DFT results

Formula	Symmetry	Case	Method	Remark	Result
silicon vacancy near the interface of SiO₂ with the (001) surface of relaxed Si₀.₂₅Ge₀.₇₅	-	8.0 Å into the Si0.25Ge0.75 from interface 1, at a site bonded to 3 Ge + 1 Si	TASK	one site in one model; one charge is only metastable; includes a wider rearrangement of the stack; not converged with the cell's size; the same calculation in HSE06 missed its lab check	(-3/-4) charge transition level above the VBM of Si₀.₂₅Ge₀.₇₅ 1.16 eV
near-interfacial H_i defect in an a-La₂O₃/a-HfO₂ stack	-	6.3 Å into the amorphous La2O3 from interface 2, bonded to 1 O at charge +1, bonded to 4 La at charge -1, Fermi level at the VBM of amorphous La2O3, against H2 molecules	hybrid DFT (HSE06)	one site in one model; not checked against measurements	E_f (q = +1) -3.25 eV
α-cristobalite SiO₂(101) slab bearing 4.9 single silanols (≡Si-OH) per square nanometer of surface	-	gain peak (mostly the antisymmetric C-H stretch of CH3 bonded to Hf) in the infrared difference spectrum (after less before, reacting groups only, field normal to the surface, 20 cm-1 line width) of the step O-H* + Hf(MeCp)2Me(OMe) → O-Hf(MeCp)2Me* + MeOH, 1.6 nm² cell	r2SCAN+rVV10	such values missed their lab check in r2SCAN+rVV10; the product may have lower forms	harmonic frequency ω 3082 cm-1
cubic Y₂O₃	Ia3̄, No. 206	vanadium-for-yttrium substitution, on the Y site with 6 O neighbours at a mean 2.28 Å, net spin 0 μB at charge +2 and 1 μB at charge +1	DD-r2SCAN	the host also self-traps holes; such values missed their lab check	classical (Franck-Condon) emission energy for radiative hole capture at charge +1 0.99 eV; vertical photoionisation energy for hole release from charge state +2 3.85 eV
tetragonal (P42/nmc) Hf0.75Zr0.25O2 with Gd on 6.25% of the cation sites and compensating vacancies on 1.56% of the O sites	-	stress-free, one quasi-random Hf23Zr7Gd2O63 cell	r2SCAN+rVV10	not checked against measurements	shortest lattice parameter of the pseudocubic cell 5.075 Å; second-longest pseudocubic lattice parameter 5.091 Å; longest cell edge in the pseudocubic setting 5.165 Å
surface formed by adsorbing 0.9 HF per nm² on fluorinated rutile GeO₂(110) with terminal and bridging F coverages of 5.6 and 5.6 nm⁻², respectively	-	removal of one surface atom as GeF4(g), 1.07 nm² cell	r2SCAN+rVV10	not checked against measurements; an upper bound; sensitive to the slab's thickness	removal energy at the easiest site found, with any ligands taken from the surface 3.28 eV
monoclinic ZrO₂	P2₁/c, No. 14	chlorine-for-oxygen substitution, on the O site with 3 Zr neighbours at a mean 2.09 Å, net spin 0 μB at charge +3 and 1 μB at charge +2, in a metastable form at charge +2	HISS	it has rearranged away from the named sites; the same atoms are lower as another defect; one charge is never the lowest (negative U); one vibration describes it poorly; the host also self-traps holes; such barriers missed their lab check, and real ones can be far lower	ΔEb for hole capture, q = +2 (classical, from potential energy curves along the configuration coordinate) 0.58 eV
SiH₄(ad) → SiH₃(ad) + H(ad) on Co/Si-terminated CoSi(100) precovered with CO at 3.4 × 10¹⁴ cm⁻²	-	1.17 nm² cell	harmonic transition-state theory on rev-vdW-DF2	this method missed its lab check on clean surfaces' barriers; it may split as it lands	log10 of the forward rate constant in s⁻¹ at 200 °C 11.6; log10 of the forward rate constant in s⁻¹ at 300 °C 11.9; log10 of the forward rate constant in s⁻¹ at 400 °C 12.2
unsupported (101̄0) nanosheet of 6 cation layers taken from the wurtzite polymorph of ZnO (P6_3mc)	-	2×1 cell, bare, doped with 1 Ga for Zn and 1 N for O per 34 Å² cell, dopants in the outermost cation layer	LDA on r2SCAN+rVV10 geometries	the same calculation in r2SCAN+rVV10 missed its lab check	E_seg(Ga) vs. slab center, negative means segregation is favored -0.747 eV per Ga
bixbyite In₂O₃	Ia3̄, No. 206	selenium-for-oxygen substitution, net spin 0 μB at charge +2 and 1 μB at charge +1	hybrid DFT (HSE06)	one charge is never the lowest (negative U); the host also self-traps holes; such barriers missed their lab check, and real ones can be far lower	ΔEb for hole capture, q = +1 (classical, from potential energy curves along the configuration coordinate) 0.01 eV
F-terminated Si(100)-(2×1) (one F per dimer atom)	-	etch step (*Si)2(*SiF)SiF → the surface without it + SiF2(g) (SiF2 leaving, with its neighbour's F; doped with As; As in place of a subsurface Si, two bonds from the site), 1.18 nm² cell	r2SCAN+rVV10	a state is metallic, and so sensitive to the k-mesh; the saddle may be that of another motion	ΔZPE for the barrier (transition state minus initial state) -0.12 eV
Si substituting for Hf paired with an O vacancy at the 180° domain wall on (010) in polar orthorhombic (Pca2₁) HfO₂	-	with the tetragonal pattern kept and the polar layers in register, charge 0, defect at (0, 0, 0) and (0.25, -0.25, 0.25) of the non-polar parent's cell, 3-fold O site, one defect per 53 Å² of wall, wall moving with oxygen staying in its cation tetrahedron	PBEsol on r2SCAN+rVV10 geometries	not checked against measurements	Eb of the pristine domain wall (same wall area) 0.234 eV
P42/nmc tetragonal ZrO₂, La on 12.5% of cation sites, compensating O vacancies on 3.12% of O sites	-	clamped to the polar phase's (001) plane at -2% biaxial strain, in its own lowest orientation, one quasi-random Zr28La4O62 cell	DFT (r2SCAN)	the same calculation in r2SCAN+rVV10 missed its lab check	E_rel (reference: monoclinic film) -50.3 meV per formula unit
intermediate in the homogeneous gas-phase conversion of PtF₆ and HCl into PtClF₅ and HF via protolysis	-	triplet, whose only reacting bonds are the old Pt-F and the new H-F	PBE0-D3(BJ)//ωB97X-D3(BJ)	not checked against measurements; strong spin-orbit coupling is left out	enthalpy relative to the separated reactants at 298 K -60.3 kJ mol⁻¹
solid Al2Co(acac)4(OiPr)4	-	molecular crystal, space group C2/c, 2 formula units per primitive cell	r2SCAN-D4//rev-vdW-DF2	the same calculation in rev-vdW-DF2 missed its lab check on differences between like compounds	electronic energy change on sublimation (no vibrational terms) 170.6 kJ mol⁻¹; subl. enthalpy (298 K, ΔE_static − 2RT approximation) 165.7 kJ mol⁻¹; D4 term of the sublimation energy excluding zero-point and thermal effects 126.4 kJ mol⁻¹
polar orthorhombic (Pca21) HfO2 with S on 6.25% of the anion sites	-	stress-free, Hf32O60S4 cell, uniform polarization reversal with the polar and spacer layers swapping roles	HSE06 on r2SCAN+rVV10 geometries	-	computed E_gap (at the transition state) 4.1 eV
a-InGaO (In:Ga = 2:1)	-	O atom (bonded to 2 In and 1 Ga; to 3 In and 1 Ga without the defect; 3.57 Å from the defect) at an O vacancy (charge +2; the missing O was bonded to 2 In and 1 Ga; nearest metals Ga at 2.0 Å, In at 2.3 Å, In at 2.6 Å, Ga at 2.9 Å and Ga at 3.7 Å)	DFT (r2SCAN)	not checked against measurements; a learned potential made the glass; without the cell's charged background, about 0.2 eV higher per unit of positive charge; with the core hole its sign may differ	O 1s binding energy shift in the initial-state approximation, relative to the O mean in the pristine film -0.36 eV; O 1s binding energy shift in the initial-state approximation, relative to the same atom without the defect -0.30 eV
GaAs	F4̄3m, No. 216	Bi on As's site at the Ga core of the 30° Shockley partial, Burgers vector 1/6⟨112⟩, line along ⟨110⟩, glide plane (111), core structure: glide set, with its core atoms paired along the line, one defect per 16.0 Å of line	DFT (r2SCAN)	-	Bi nearest-neighbour distance at the dislocation core (q = 0) 2.63 Å; Löwdin atomic charge of Bi at the dislocation core (defect charge state 0) 0.18 e; core-centre distance of the minimum-energy site, charge 0 3.5 Å; ΔV/V (Voronoi) of its most favorable site in the clean core (q = 0) 4.4 %
a-GaZnO (Ga:Zn = 5:1)	-	O atom (bonded to 3 Ga; 3.44 Å from the defect) at interstitial H (charge -1; as a hydroxyl; nearest metals Zn at 2.5 Å, Ga at 2.5 Å, Ga at 2.6 Å, Ga at 2.6 Å and Ga at 2.8 Å)	LAK on r2SCAN geometries	such values missed their lab check; a learned potential made the glass; metals trap two of the electrons	¹⁷O QCC (C_Q) 4.12 MHz
ordered Hf₀.₅Zr₀.₅O₂	Pc, No. 7	lanthanum-yttrium pair (La_Zr–Y_Hf), polar orthorhombic phase, Hf and Zr in alternate (001) planes, charge -1, spin 1/2, about C1 symmetry, nucleus: La with 8 O at 2.27 to 2.84 Å, part of the defect, 2.33 Å from the atom with the most spin	hybrid DFT (HSE06)	this charge is never the stable one; the isotropic part lacks core polarization	A_iso(¹³⁹La) 106 MHz; ¹³⁹La dipolar hyperfine term A_dip (A∥ = A_iso + 2A_dip) 49.0 MHz
breaking of the Al-N bond in a cluster model of AlN, Al(NH₂)₂(NH₃)-NHAl(NH₂)₂(NH₃), on reaction with OH⁻ in the aqueous phase	-	3 further explicit waters, etchant at 1 mol/L, hydrolysis	ωB97M-V/SMD//B3LYP-D4	this method missed its lab check; includes the metal's uptake of water; the metal may hold too few waters; forms with a further bridge, which can be much lower, were left out	electronic activation energy ΔE‡ for breaking the Al–N bond, referenced to infinitely separated reactants -192.8 kJ mol⁻¹; product complex (PC) electronic energy relative to infinitely separated reactants -223.8 kJ mol⁻¹
Ca-doped polar orthorhombic Hf₀.₅Zr₀.₅O₂ (Pca2₁) with Ca on 6.25% of cation sites and charge-compensating vacancies on 3.12% of O sites	-	(111) film at +2% biaxial strain, one quasi-random Hf15Zr15Ca2O62 cell, uniform polarization reversal with oxygen crossing the cation planes, through Pbcm	DFT (PBEsol)	not checked against measurements	barrier height for polarization switching 147.4 meV per formula unit; ΔE between final and initial polarization states, E_final − E_initial, with dopants kept on their original sites -0.9 meV per formula unit; half the switched polarization along c 67.1 μC/cm²
a-InZnO (In:Zn = 1:2)	-	Zn atom (neighbours O at 1.95, 1.96 and 2.03 Å; H at 1.60 Å; nearest metal Zn at 2.69 Å; 1.6 Å from the defect) at interstitial H (charge -1; as H on metal; nearest metals Zn at 1.6 Å, In at 1.8 Å, Zn at 2.4 Å, Zn at 2.9 Å and Zn at 3.1 Å)	LAK ΔSCF on r2SCAN geometries	not checked against measurements; a learned potential made the glass; usually not the lowest form at this charge; without the cell's charged background, about 0.2 eV higher per unit of positive charge	Zn 2p BE shift vs. mean Zn BE of the defect-free film 0.06 eV
IrO₂	P4₂/mnm, No. 136	C trapped at a vacancy of O, C next to 3 Ir and 1 O, including the vacancy's formation, C taken from CH4 with release of H2, removed O referred to the pure element	RPBE on rescaled r2SCAN geometries	not checked against measurements	heat of solution without zero-point correction 3.71 eV; solution energy including r2SCAN zero-point energy 3.20 eV